Simulation summary

Q: What does PBE+D3(BJ) give for a sheet of tolbachite (CuCl2) (layer count 1)?
A: The average nearest-neighbor distance is 2.285 Å, the vertical distance between the top and bottom atoms is 2.764 Å, the cell parameter a is 3.312 Å and the unit-cell parameter b is 6.849 Å.

Q: What does PBE give for YAgPb in P-62m?
A: The cell parameter a is 7.557 Å, the cell length c is 4.569 Å, the ρ_calc is 8.905 g/cm3, the average nearest-neighbor distance is 3.010 Å and the smallest interatomic separation is 2.905 Å.

Q: What does LDA give for the (010) surface of CrAlB3 in Cm (8.8 Å film) (remark: doubtful)?
A: The work function Φ is 4.46 eV.

Q: What does WC give for ordered In0.8Ga0.2Sb in Imm2 (remark: doubtful: it includes the strain energy of another functional's geometry)?
A: The E_f is -0.08 eV/atom.

Task: estimate the PBE result for a (10-10)-oriented surface of VMoN2 in P6_3/mmc (12.1 Å slab).
Answer: mean density of states in a window of roughly ±0.2 eV centred on EF 0.485 states/eV per atom

Q: What does r²SCAN+D3(BJ) give for t-BaSnF4?
A: The V/N is 17.0 Å³/atom.

Task: estimate the PBE result for a (10-10)-oriented surface of Hf5ZrN6 in P-62m (4.7 Å slab).
Answer: surface energy γ 2.49 J/m²

Task: estimate the r2SCAN result for a neutral Co-on-Zr antisite in ZrCo2 in Fd-3m (24-atom cell, Zr-rich) (remark: doubtful: it includes the strain energy of another functional's geometry).
Answer: formation energy E_f -1.14 eV